Simulation summary

compound & symmetry & case & functional & remark & result \\
\hline
monoclinic CGe3O8 & C2 & - & r²SCAN & doubtful & hole effective mass (harmonic mean over directions) 3.034 m_e \\
calcite-type BInO3 & R-3c & - & MS2 & - & hole effective mass (harmonic mean over directions) 1.540 m_e \\
orthorhombic Al3AsB3P5 & Pmm2 & - & GGA-PBE & - & hole effective mass (harmonic mean over directions) 0.307 m_e \\
alpha-H2NNa & - & - & PBEsol+D3(BJ) & - & hole effective mass (harmonic mean over directions) 2.190 m_e \\
trigonal ordered In0.25Ga0.75Se0.75S0.25 & P3m1 & under biaxial strain of +1% in the (0001) plane & GGA-PBEsol & - & hole effective mass (harmonic mean over directions) 0.173 m_e \\
monoclinic C6Si5Sn & C2 & P = 20 GPa & GGA-PBEsol & - & hole effective mass (harmonic mean over directions) 0.556 m_e \\
vacancy-ordered double perovskite Cs2I6Pt & - & under biaxial strain of +2.4% in the (111) plane & r²SCAN+rVV10 & doubtful & hole effective mass (harmonic mean over directions) 0.893 m_e \\
CaZn3O4 & Amm2 & - & GGA-PBE & doubtful & hole effective mass (harmonic mean over directions) 0.644 m_e \\
monoclinic ordered Sn0.5Si0.5O2 & P2_1 & - & PBEsol+D3(BJ) & doubtful & hole effective mass (harmonic mean over directions) 5.194 m_e \\
monoclinic In5N6Y & C2/m & lattice fixed to that of YSc5N6 & GGA-PBE & doubtful & hole effective mass (harmonic mean over directions) 0.524 m_e \\
rhombohedral ordered PbS0.4Se0.6 & R-3m & - & r²SCAN & doubtful & hole effective mass (harmonic mean over directions) 0.139 m_e \\
trigonal ordered Ge0.25Si0.75O2 & P3 & uniaxial strain ε = -1.6% along [0001] & PBE+D3(BJ) & - & hole effective mass (harmonic mean over directions) 1.886 m_e \\
Al2B4N3P3 & Amm2 & - & rev-vdW-DF2 & - & hole effective mass (harmonic mean over directions) 0.602 m_e \\
cubic GeHf5N8 & F-43m & - & GGA-PBEsol & doubtful & hole effective mass (harmonic mean over directions) 0.642 m_e \\
orthorhombic ordered Hf0.5Zr0.5SiO4 & Amm2 & - & r²SCAN & - & hole effective mass (harmonic mean over directions) 1.490 m_e \\
cubic BaO3Ti & Pm-3m & uniaxial strain ε = +1.5% along [110] & GGA-PBEsol & - & hole effective mass (harmonic mean over directions) 1.120 m_e; E_strain 2.374 meV atom⁻¹; σ (uniaxial, tension positive) 4.261 GPa \\
montroydite (HgO) & Pnma & - & r²SCAN+D3(BJ) & - & hole effective mass (harmonic mean over directions) 1.256 m_e \\
monoclinic HgPbSe2 & Cm & - & r²SCAN+rVV10 & - & hole effective mass (harmonic mean over directions) 0.488 m_e \\
monoclinic GeLi2S3 & Cc & [001]–[010] shear strain: +3.38% & PBE+D3(BJ) & doubtful & hole effective mass (harmonic mean over directions) 0.825 m_e \\
hexagonal ordered AlSe0.5S0.5 & P-6m2 & under biaxial strain of +3% in the (0001) plane & PBE+D3(BJ) & - & hole effective mass (harmonic mean over directions) 0.488 m_e; E_strain 14.89 meV atom⁻¹; mean in-plane stress σ_∥ (positive = tensile) 3.361 GPa \\
trigonal ordered MoS1.75Se0.25 & P3m1 & P = 1 GPa & PBE+D3(BJ) & - & hole effective mass (harmonic mean over directions) 0.868 m_e \\
tetragonal ordered Ba0.5Sr0.5TiO3 & P4/mmm & lattice fixed to that of BaSrHf2O6 & MS2 & doubtful & hole effective mass (harmonic mean over directions) 1.318 m_e \\
InGaS2 & - & sheet, -1% biaxial strain in its plane & WC & doubtful & hole effective mass (harmonic mean over directions) 3.724 m_e \\
orthorhombic Al3As2P & Imm2 & uniaxial strain ε = -1% along [010] & r²SCAN & - & hole effective mass (harmonic mean over directions) 0.302 m_e \\
monoclinic Ba2LaNbO6 & C2/m & under biaxial strain of -3% in the (100) plane & GGA-PBEsol & doubtful & hole effective mass (harmonic mean over directions) 3.382 m_e \\
SnZnO2 & P4mm & - & rev-vdW-DF2 & doubtful & hole effective mass (harmonic mean over directions) 0.864 m_e \\
tetragonal CuHfN2Na & P-4m2 & - & DFT-LDA & - & hole effective mass (harmonic mean over directions) 1.403 m_e \\
tetragonal perovskite O3SrZr & - & - & GGA-PBEsol & doubtful & hole effective mass (harmonic mean over directions) 2.381 m_e \\
LaTaN2O & Fmmm & -1% uniaxial strain along [010] & GGA-PBE & doubtful & hole effective mass (harmonic mean over directions) 3.624 m_e \\
monoclinic Cd5PbS2Se4 & Cm & under uniaxial strain of +1.5% in the [010] direction, other dimensions fixed & GLLB-SC & doubtful & hole effective mass (harmonic mean over directions) 1.089 m_e \\
tetragonal O6Pb2SnTi & P4/mmm & - & DFT-LDA & - & hole effective mass (harmonic mean over directions) 0.454 m_e \\
wolframite-type GaTaO4 & P2/c & - & GGA-PBEsol & doubtful & hole effective mass (harmonic mean over directions) 2.068 m_e \\